{"compound": "Ta grain boundary diffusion along the Σ9 (221)[1-10] symmetric tilt boundary in fcc Rh", "method": "DFT-PBEsol", "remark": "the same calculation in r2SCAN missed its lab check", "energy difference between substitutional Ta and the most stable state of Ta there [eV]": 0.00, "energy of substitutional Ta paired with an Rh-site vacancy, relative to the lowest-energy Ta state there [eV]": 1.32, "ΔE_int for Ta (interstitial or interstitialcy, relative to the most stable Ta state there) [eV]": 2.16}
{"compound": "Ta diffusion along the (10-12)[1-210] symmetric tilt grain boundary in hcp Ru", "method": "RPBE", "remark": "the same calculation in r2SCAN missed its lab check", "energy difference between substitutional Ta and the most stable state of Ta there [eV]": 0.00, "energy of substitutional Ta paired with an Ru-site vacancy, relative to the lowest-energy Ta state there [eV]": 1.39}